Within r²SCAN, orthorhombic YRhAs (Pnma) (no spin) is found to have a computed band gap of 0.00 eV.
Within HSE, CsGaSe2-mC16 (C2/c) is found to have a computed band gap of 3.54 eV.
Within HSE, Sn2TeO7 (C2221) is found to have a computed band gap of 2.42 eV.
Within r²SCAN, RhAuZn2 (Pmmm) is found to have a computed band gap of 0.00 eV.
Within HSE, monoclinic Fe5S12 (C2/m) is found to have a computed band gap of 0.44 eV.
PbTi2O6 (P-31m) was studied in HSE, where its computed band gap equals 2.48 eV.
Within DD-r2SCANH with spin-orbit coupling, tetragonal BaBr2·2H2O (P4/nmm) is found to have a computed band gap of 7.01 eV.
Within r²SCAN, rhombohedral WPd2Pt2 (R-3m) is found to have a computed band gap of 0.00 eV.
MgBrCl (P-3m1) was studied in r2SCAN+rVV10, where its computed band gap equals 5.34 eV.
Within HSE, rhombohedral RbLaO2 (R-3m) is found to have a computed band gap of 4.83 eV.
Within HSE, orthorhombic LaLuSe3 (Cmcm) is found to have a computed band gap of 1.17 eV.
hexagonal YNiAl (P-62m) was studied in r²SCAN, where its computed band gap equals 0.00 eV.
triclinic NbS2I2 (P-1) was studied in an optimally tuned hybrid with spin-orbit coupling, where its computed band gap equals 2.15 eV.
Within r²SCAN, orthorhombic PuRh (Cmcm) is found to have a computed band gap of 0.00 eV.
SnNOF5 (Cc) was studied in HSE, where its computed band gap equals 5.08 eV.
Within r2SCAN+D4, rhombohedral YOCl (R-3m) is found to have a computed band gap of 4.79 eV.